First-principles data

We ran r2SCAN+rVV10 on the reaction MoOCl4 → MoOCl3* + Cl* at a full inhibitor layer of pyridine (bound by pyridine → C5H4N* + ½ H2; 4.6 per nm²) on clean (110) surface of molybdenum (surface cell area 1.54 nm²) (remark: not checked against measurements; a higher saddle may lie on the way; the top may be a constrained point on the way into the layer) and found that its transition-state level, with the zero of energy at the separated reactants is -0.97 eV.
We ran BEEF-vdW on rev-vdW-DF2 geometries on an ordered monolayer of the amine C8H19N (R-NH2 → RNH2*, R = octyl) on bare α-Al2O3(0001) (remark: not checked against measurements; a small difference, which magnifies errors) and found that its differential reaction energy per molecule from 2.56 to 3.41 molecules/nm² (negative = favorable) is -1.4 eV and its differential reaction energy per molecule from 3.41 to 5.11 molecules/nm² (negative = favorable) is -1.0 eV.
We ran ωB97M-V//ωB97X-D3(BJ) on the gas-phase dissociative ionization e⁻ + SnMe3(SMe) → SnMe3 + SMe⁺ + 2 e⁻ (remark: not checked against measurements) and found that its 0 K thermochemical threshold energy is 12.28 eV.
We ran r2SCAN-D4//PBE0-D3(BJ) on the gas-phase reaction ReCp(CO)2(PF3) → ReCp(CO)(PF3) + CO (remark: not checked against measurements) and found that its bond strength as the dissociation enthalpy at T = 298 K is 317.5 kJ mol⁻¹.
We ran HSE on a F–vacancy defect pair (F$_\text{i}$–v$_\text{Si}$) in zinc-blende Si$_{0.5}$Ge$_{0.5}$ [F-43m, No. 216] (alloy with ordered site occupancy, spin-only moment 0 μ_B at charge state +1, 1 μ_B at charge state 0) (remark: the same atoms are lower as another defect; such values missed their lab check) and found that its emission FWHM at 0 K for hole capture in charge state 0 is 0.09 eV.
We ran LAK + defect scattering theory on off-center N on Mo's site in Al8Mo3 [C2/m] (the 2a Mo site, cell with β = 101°) (remark: not checked against measurements; only the initial slope, as a whole at.% may add far less; may not be converged with the cell's size; a host atom left its site as it relaxed) and found that its Tr(Δρ$_{0}$)/(3c) (c → 0) is 2280 μΩ cm per at.%.
When the gas-phase reaction SeH(OMe) → SeH + OMe is calculated with ωB97M(2)//PBE0-D3(BJ) (remark: not checked against measurements), the bond strength as the dissociation enthalpy at T = 298 K is 217.6 kJ mol⁻¹.
When the reaction SiH3N(C(CH3)(NCH3))(CH3)* → Me-amd* + SiH3* on Cu(111) (Me-amd: N,N'-dimethylacetamidinate) is calculated with RPBE//rev-vdW-DF2 (remark: it probably has a faster way to split; the reactant is unbound in this method, so this means little), the activation energy from the adsorbed reactant is 0.49 eV.
When a Zn atom (bonded to 4 O at 1.93 to 2.06 Å) in amorphous In-Ga-Zn oxide (In:Ga:Zn = 1:1:2) (defect-free, quenched sample 5) is calculated with r2SCAN with semicore states (remark: such values missed their lab check; a learned potential made the glass), the C_Q (e²qQ/h) of ⁶⁷Zn is 17.0 MHz.
We ran RPBE on the vacancy left by removing one Si atom from the Si-terminated (130) surface of C49 ZrSi$_{2}$ (without reconstruction, thermodynamically most stable termination) (remark: the same calculation in r2SCAN missed its lab check on pure metals' adatoms; this ideal face wouldn't be stable in equilibrium) and found that its energy barrier to migration parallel to [001] is 0.19 eV.
We ran r2SCAN+rVV10 on a free-standing (010) film of 6 cation layers cut from monoclinic (P21/c) ZrO2 (bare) (remark: not checked against measurements) and found that its specific surface energy (mean of both faces) is 1.60 J/m2, its ΔE vs. bulk monoclinic (P21/c) is 446.6 meV per cation and its absolute vacuum-level difference between the two surfaces is 0.00 eV.
We ran r²SCAN on an unsupported nanowire of diameter 0.87 nm with its axis along [100], made of Au [Fm-3m, No. 225] (14 atoms per unit cell, T = 300 K, transport along the wire axis, projected onto atomic spheres) (remark: partly reconstructed from the ideal cut) and found that its proportion of the total ballistic conductance G$_{bal}$ on atoms with reduced coordination is 84.0 %.